DFT results

Fe₃GdB₂ in P6/mmm, hexagonal
functional: r2SCAN
formation energy from the elements: -0.20 eV/atom

ZrHfB₂ in Amm2, orthorhombic
functional: r2SCAN
formation energy from the elements: -0.75 eV/atom

AgCs₂ClF₈ in Immm, orthorhombic
functional: r2SCAN
formation energy from the elements: -1.74 eV/atom

CoVSi in Pnma, orthorhombic
functional: r2SCAN
formation energy from the elements: -0.54 eV/atom

Th2Si(P2O7)3 in P21/m, no spin
functional: r2SCAN
formation energy from the elements: -2.80 eV/atom

Cd₂Cl₃ in C2/m, monoclinic
functional: r2SCAN+rVV10
formation energy from the elements: -1.23 eV/atom

Au₄BaSb₂ in R3̄m, rhombohedral
functional: r2SCAN
formation energy from the elements: -0.39 eV/atom

K2Na(BF4)3 in P-3c1
functional: r2SCAN+rVV10
formation energy from the elements: -3.22 eV/atom

ZnCdLi in Pnma, orthorhombic
functional: r2SCAN
formation energy from the elements: -0.17 eV/atom

tin(II) bromide in Pnma, orthorhombic
functional: r2SCAN+rVV10
formation energy from the elements: -0.83 eV/atom
measured: formation enthalpy = -63.6 kcal/mol (single crystal, 298 K)

Al₃CdSr₂ in R3̄m, rhombohedral
functional: r2SCAN
formation energy from the elements: -0.27 eV/atom

Al₂CuHo in Cmcm, orthorhombic
functional: PBEsol
formation energy from the elements: -0.46 eV/atom

indium(I) iodide in Cmcm, orthorhombic
functional: rev-vdW-DF2
formation energy from the elements: -0.50 eV/atom
measured: formation enthalpy = -116.4 kJ/mol (298 K)

TaHg₃F₆ in P3̄1m, trigonal
functional: r2SCAN+rVV10
formation energy from the elements: -2.43 eV/atom

Al₄V₂MgSi in Pmm2, orthorhombic
functional: PBE
formation energy from the elements: -0.18 eV/atom

cubic perovskite potassium magnesium chloride
functional: HSE06
formation energy from the elements: -2.04 eV/atom